Computed values

formula	symmetry	case	theory	result
ZrAuGe2	P4/nmm	-	HSE06	lowest q = 0 optical phonon frequency ν_opt (minus sign if imaginary) 20.51 cm⁻¹
Sn3PdCa2	No. 8	-	PBEsol	lowest q = 0 optical phonon frequency ν_opt (minus sign if imaginary) 60.84 cm⁻¹; electron-phonon coupling parameter 0.610; electronic mean free path at room temperature 4.535 nm
InIrY2	No. 123	-	PBEsol	lowest q = 0 optical phonon frequency ν_opt (minus sign if imaginary) 78.96 cm⁻¹
La3Y3InGa2Ge3	C2	+3% biaxial strain in the (001) plane, other dimensions held	PET-OMat-S (machine-learned potential)	lowest q = 0 optical phonon frequency ν_opt (minus sign if imaginary) 63.65 cm⁻¹
PtSnZrS6	No. 156	[1-100]–[0001] shear strain: +1.5%	HSE06+D3(BJ)	lowest q = 0 optical phonon frequency ν_opt (minus sign if imaginary) 28.65 cm⁻¹
GaTi2Ge3	No. 38	under biaxial strain of +2.4% in the (001) plane, other dimensions fixed	PET-OMAD-S (machine-learned potential)	lowest q = 0 optical phonon frequency ν_opt (minus sign if imaginary) 86.68 cm⁻¹
AlZnTa2	No. 139	-	LDA	lowest q = 0 optical phonon frequency ν_opt (minus sign if imaginary) 109.7 cm⁻¹
LiKSe	No. 187	-	optPBE-vdW	lowest q = 0 optical phonon frequency ν_opt (minus sign if imaginary) 104.9 cm⁻¹
InCdLiSe3	No. 8	(001) in-plane biaxial strain of +1.2%	r2SCAN	lowest q = 0 optical phonon frequency ν_opt (minus sign if imaginary) 48.50 cm⁻¹; mean high-frequency relative permittivity 5.747; static refractive index n(0) averaged over directions 2.397
CaMg2NBi	No. 123	-	PET-OMAD-S (machine-learned potential)	lowest q = 0 optical phonon frequency ν_opt (minus sign if imaginary) 68.13 cm⁻¹
MoSrF6	No. 149	(11-20) in-plane biaxial strain of +0.8%	PBEsol	lowest q = 0 optical phonon frequency ν_opt (minus sign if imaginary) -65.09 cm⁻¹
ordered Ba2AsBr0.5I0.5	No. 166	-	r2SCAN	lowest q = 0 optical phonon frequency ν_opt (minus sign if imaginary) 29.49 cm⁻¹; mean high-frequency relative permittivity 5.344; static refractive index n(0) averaged over directions 2.312